Computed values

With r2SCAN+rVV10, we obtain for a top Hf atom (originally bonded to 5 O) carrying 3 acac (the surface has 3 H on its O atoms) on adsorbate-free amorphous HfO$_{2}$ (1.19 nm² cell) (remark: a state may be metastable; crowded by its periodic images; one patch of a glass that a learned potential made) a Bader net atomic charge (NAC) of Hf of 2.75 e, a net Bader charge of all ligands of -2.11 e, a Hf atom outward displacement of 2.37 Å, a length of the shortest bond between Hf and a surface atom of 1.99 Å and a number of bonds anchoring the hafnium atom to the surface that remain of 2.